First-principles data

Formula & Symmetry & Case & Functional & Remark & Result \\
\hline
SnFeH & Pmma & - & r²SCAN & doubtful & volume 12.8 Å³/atom \\
ScTiN2 & P4/mmm & - & HSE06 & - & calculated band gap 0.00 eV \\
YScAu2Cd2 & P4/mmm & -3% isotropic strain within the (110) plane & LDA & - & density of states within about 0.2 eV of the Fermi level 0.485 states/eV per atom \\
HfZrPt2Pd4 & P4/mmm & -0.8% biaxial strain in the (110) plane & r²SCAN & - & strain normal to the (110) plane 0.815 % \\
V2O3 & C2/m & - & r²SCAN & - & density of states within about 0.2 eV of the Fermi level 0.593 states/eV per atom \\
CrRh6Ag & P4/mmm & - & SevenNet-l3i5 (machine-learned potential) & - & shear modulus (Hill average) 71.07 GPa; Young's modulus (Hill average) 195.4 GPa; elastic constant C11 319.2 GPa; elastic constant C12 237.7 GPa; elastic constant C13 227.9 GPa; elastic constant C33 311.7 GPa \\
C8H8OSe2 & P-1 & at 1 GPa & HSE06+D3 & - & lattice constant a 6.742 Å; lattice constant b 7.850 Å; lattice constant c 8.112 Å; density 2.354 g/cm³; mean distance to the nearest neighbour 1.225 Å; shortest distance from C to its first shell of neighbours 1.086 Å \\
La2S2Te & Immm & - & PBEsol & - & calculated band gap 1.93 eV \\
Na2H4InO4F & P4/nmm & - & GW (G₀W₀@r2SCAN) & - & calculated smallest direct gap 6.308 eV \\
Sn3Sb2Se3Te3 & C2/m & - & MACE-MPA-0 (machine-learned potential) & - & volume 30.5 Å³/atom \\
Mg2Sn5S5Se2 & R3m & - & PBEsol & - & formation energy -0.69 eV/atom \\
Ca2In & P-62m & fixed Sr2In cell & r²SCAN & - & calculated band gap 0.00 eV \\
TaNb2C & Cmmm & - & r²SCAN & - & formation energy -0.36 eV/atom \\
Ti3Pt4Bi4 & I-42m & - & HSE06 & - & calculated smallest direct gap 1.505 eV \\
BaMn2PSb & I4mm & fixed BaMn2PAs cell & PBEsol+DMFT & - & calculated band gap 0.00 eV \\
ScVCr2O6 & R3 & - & MS-PBEl & not the ground state; doubtful & hole mass (harmonic mean over directions) 7.202 m_e \\
CuFeBi & P4/nmm & uniaxial strain ∥ [001]: +1.6%, transverse dimensions constant & r²SCAN & - & density of states within about 0.2 eV of the Fermi level 0.414 states/eV per atom; spin polarisation near the Fermi level -24.33 %; largest spin moment on one atom 2.975 μB; orbital moment of the most magnetic element 0.099 μB; energy relative to the unstrained cell 1.028 meV/atom; uniaxial stress, positive in tension 0.951 GPa \\
ZrCo4Cu & F-43m & parallel magnetic moments & HSE12s & - & net magnetic moment 1.12 μB/atom \\
SnMgS2 & R-3m & at 1.5 GPa & r²SCAN & - & lattice constant a 3.858 Å; lattice constant c 19.40 Å; density 4.127 g/cm³; mean distance to the nearest neighbour 2.696 Å; mean distance from the Mg site to its 6 nearest neighbours 2.634 Å \\
FeRhAu & P4/nmm & - & MACE-MPA-0 (machine-learned potential) & without LO-TO splitting & highest zone-center phonon frequency 215 cm-1 \\
YTaGe & P4/nmm & - & HSE06 & - & formation energy -0.71 eV/atom \\
Ba3As2S8 & P-3m1 & -1.5% biaxial strain in the (0001) plane & mBJ & - & mean electron effective mass 0.44 m_e \\
Ti4Al2Sn5Ge & Cm & - & r²SCAN & - & density of states within about 0.4 eV of the Fermi level 0.426 states/eV per atom \\
Ru2BiO6 & P-31m & +1% biaxial strain in the (0001) plane & OFR2 & - & energy relative to the unstrained cell 1.681 meV/atom; mean in-plane stress, positive in tension 2.133 GPa \\
ZnAl2SnO6 & R3 & - & HSE06 & - & calculated smallest direct gap 4.627 eV; median energy of the optical transitions 12.98 eV \\
Ca4RuO6 & R-3c & under uniaxial strain of -1.6% in the [0001] direction & HSE06 & - & net magnetic moment 0.18 μB/atom \\
Pb4Cd2TeSSe4 & C2 & - & HSE06 & - & calculated smallest direct gap 1.137 eV \\
Sc2Ga4AlInO12 & C2 & - & PBEsol & doubtful & hole mass (harmonic mean over directions) 2.376 m_e \\
C12H4Br4O2 & P21/c & at a pressure of 2 GPa & r2SCAN+D3(BJ) & - & lattice constant a 4.594 Å; lattice constant b 10.44 Å; lattice constant c 12.32 Å; density 2.899 g/cm³; mean distance to the nearest neighbour 1.329 Å; shortest distance from C to its first shell of neighbours 1.078 Å \\
MnPt7Si2 & I4/mmm & - & SCAN & - & formation energy -0.78 eV/atom \\
In2B3N5 & I-4m2 & at 2 GPa & r²SCAN & - & lattice constant a 2.845 Å; lattice constant c 22.30 Å; density 6.113 g/cm³; mean distance to the nearest neighbour 1.771 Å; shortest distance from In to its first shell of neighbours 2.067 Å; longest distance from In to its first shell of neighbours 2.103 Å \\
LuNbO4 & P2/c & - & HSE06+BSE & doubtful & binding energy of the lowest direct exciton 1.160 eV; energy of the lowest bright exciton 4.596 eV; refractive index at 589 nm with excitons 2.207 \\